DFT results

With r²SCAN shifted to the HSE06 gap, we obtain for ScAgSeS [No. 160] a zero-frequency electronic refractive index of 2.71, an electronic part of the relative permittivity (ε_el) of 7.32, a real refractive index (589 nm) of 3.02, a birefringence in the long-wavelength limit of 0.054, an optical birefringence at 589 nm of 0.024 and a direct optical absorption onset E_onset at 1 μm⁻¹ of 2.76 eV.
With r²SCAN+rVV10, we obtain for RuFr4O4 [No. 87] a mean net atomic charge of Fr from Bader analysis of 0.82 e, a mean net atomic charge of Ru from Bader analysis of 1.42 e and a mean net atomic charge of O from Bader analysis of -1.18 e.